DFT results

triply charged cation [Cr(C2H7NO)(C2H8NO)(OH)(H2O)2]³⁺ in water, octahedral, quartet, ligand bound by 2 alcohol OH and 1 amine N, protonated at amine N and coordinated alcohol O ×2; ligand, in any protonation state: ethanolamine / B3LYP-D4/C-PCM with 12 explicit outer waters / mean Cr–OH(alcohol) bond length: 2.046 Å / mean length of the Cr–N bonds to the ligand's amine donors: 2.071 Å / mean chromium–oxygen distance for coordinated OH⁻: 1.899 Å / mean Cr–O(H2O) bond length: 2.002 Å / number of hydrogen bonds donated to outer-sphere water molecules: 9 / number of hydrogen bonds accepted from outer-sphere water molecules: 1